DFT results

r2SCAN+rVV10 run on hexagonal BaMnSe3 (P63/mmc) finished: density of states at the Fermi level = 0.078 per eV per atom
r2SCAN run on monoclinic YAuSi2 (P21/m) finished: density of states at the Fermi level = 0.16 per eV per atom
r2SCAN+rVV10 run on rhombohedral Nb4MoS10 (R3m) finished: density of states at the Fermi level = 0.44 per eV per atom
r2SCAN run on orthorhombic CaCo2Ga3 (Cmcm) finished: density of states at the Fermi level = 0.52 per eV per atom
r2SCAN run on tetragonal BaInGa (P4/nmm) finished: density of states at the Fermi level = 0.15 per eV per atom
r2SCAN run on tetragonal Mg2Pt2In (P4/mbm) finished: density of states at the Fermi level = 0.24 per eV per atom
r2SCAN+rVV10 run on monoclinic Tl3NpSn2Te6 (C2/m) finished: density of states at the Fermi level = 0.59 per eV per atom
r2SCAN+rVV10 run on Ni3FeSe8 (C2/m) finished: density of states at the Fermi level = 0.43 per eV per atom
r2SCAN run on LaMg2Ag2Sn2 (R-3m) finished: density of states at the Fermi level = 0.29 per eV per atom
r2SCAN run on Sc4FeIr (C2/c) finished: density of states at the Fermi level = 0.79 per eV per atom
r2SCAN run on Nb2FeB2 (Immm) finished: density of states at the Fermi level = 0.34 per eV per atom
r2SCAN run on ScMgIn (P3m1) finished: density of states at the Fermi level = 0.52 per eV per atom
r2SCAN run on tetragonal CoPd9Zn2 (P4/mmm) finished: density of states at the Fermi level = 0.99 per eV per atom
r2SCAN run on tetragonal MnCuZn2 (P4/mmm) finished: density of states at the Fermi level = 0.33 per eV per atom
r2SCAN run on V3AlH3 (Pm-3n) finished: density of states at the Fermi level = 0.33 per eV per atom
r2SCAN run on tetragonal CuPdOSe (P4/nmm) finished: density of states at the Fermi level = 0.36 per eV per atom
r2SCAN+rVV10 run on rhombohedral Rb4Ce3PaS8 (R-3m) finished: density of states at the Fermi level = 0.50 per eV per atom
r2SCAN run on CaAgSb (P-62m) finished: density of states at the Fermi level = 0.003 per eV per atom
r2SCAN run on monoclinic ordered Ta2.5Nb2.5Si3 (Cm) finished: density of states at the Fermi level = 0.46 per eV per atom
r2SCAN run on monoclinic Pd8Al2B (C2/m) finished: density of states at the Fermi level = 0.36 per eV per atom
r2SCAN run on Heusler MgNi2Sn finished: density of states at the Fermi level = 0.48 per eV per atom
r2SCAN run on VPdCu (P4/nmm) finished: density of states at the Fermi level = 0.57 per eV per atom
r2SCAN run on hexagonal Hf5Sn4 (P63/mcm) finished: density of states at the Fermi level = 0.41 per eV per atom
r2SCAN run on hexagonal SrAgSi (P-6m2) finished: density of states at the Fermi level = 0.58 per eV per atom